Simulation summary

formula & symmetry & case & method & remark & result \\
\hline
AuAlO2 & R-3m & - & DFT (PBEsol) & - & a 2.898 angstrom; c-axis lattice parameter 18.26 angstrom \\
(110) NbTaC$_{2}$ surface & P4/mmm & 4.4 Å film & DFT (PBE) & - & mean density of states in a window of roughly ±0.2 eV centred on E$_{F}$ 0.394 states/eV per atom \\
In$_{5}$AlAs$_{6}$ & P1 & neutral Va$_{\mathrm{As}}$ center (site 3 of 6), 36-atom cell & r2SCAN meta-GGA & - & mean radial shift ⟨Δr⟩ of the defect's first neighbours (negative if inward) -0.123 angstrom; largest host-atom relaxation distance 0.941 angstrom \\
tetragonal KNbO$_{3}$ & - & - & HSEsol & - & calculated largest gap near E$_{F}$ 2.843 eV; calculated gap between the highest occupied and lowest unoccupied levels 2.843 eV \\
1T-TiS$_{2}$ & - & neutral Ti$_{\mathrm{i}}$ center, under +1.5% of biaxial strain in the (0001) plane, 27-atom cell & PBE+D3(BJ) & - & largest host-atom relaxation distance 0.114 angstrom \\
Nb$_{2}$CAs MAX phase & - & neutral Va$_{\mathrm{As}}$ center, 32-atom cell, from the pure elements & r2SCAN meta-GGA & - & defect formation energy 2.5 eV \\
(11$\bar{2}$0) Ga$_{3}$Al$_{2}$As$_{2}$Sb$_{3}$ surface & R3m & 8.5 Å film & PET-MAD-S 1.6 (machine-learned potential) & - & surface energy per unit area 0.6 J/m2 \\
Zn & - & slab model of the (0001) surface, about 7 Å thick, with Ga for the outermost Zn & DFT (PBEsol) & - & mean nearest-neighbor separation 2.612 angstrom; vertical distance between the top and bottom atoms 4.922 angstrom; nearest-neighbour distance from a substitution site to the rest of the slab 2.886 angstrom \\
B1 NaF & - & Hg$_{\mathrm{Na}}$ center, 1 in 16 & r2SCAN meta-GGA & - & M$_{tot}$ per cell 1 Bohr magnetons; max. atomic spin moment m$_{s}$ 0.431 Bohr magnetons \\
Ge$_{3}$N$_{4}$ & I$\bar{4}$3d & - & optB88-vdW & - & calculated largest gap near E$_{F}$ 1.741 eV; calculated gap between the highest occupied and lowest unoccupied levels 1.741 eV \\
dhcp Al & - & neutral Al$_{\mathrm{i}}$ center, 48-atom cell & r2SCAN+rVV10 & doubtful & mean density of states in a window of roughly ±0.4 eV centred on E$_{F}$ 0.412 states/eV per atom \\
GeSi$_{2}$N$_{4}$ & P2$_{1}$/m & neutral Va$_{\mathrm{Ge}}$ center, 28-atom cell, from the pure elements & DFT (PBE) & - & defect formation energy 8.7 eV \\
InGaSb2 & P3m1 & (11-20) surface, 9.1 Å film & SCAN & - & CBM depth below vacuum 3.9 eV \\
TiTaRu2 & P4/mmm & (110) surface, 4.4 Å film & DFT (PBEsol) & - & mean density of states in a window of roughly ±0.2 eV centred on E$_{F}$ 0.795 states/eV per atom \\
ScInGa$_{2}$O$_{6}$ & R3 & - & r2SCAN meta-GGA & doubtful: it includes the strain energy of another functional's geometry & E$_{form}$ -2.4 eV/atom \\
(11$\bar{2}$0) MgGeN$_{2}$ surface & P3m1 & 8.0 Å film & PBE+D3(BJ) & - & E$_{vac}$ − E$_{VBM}$ 5.0 eV \\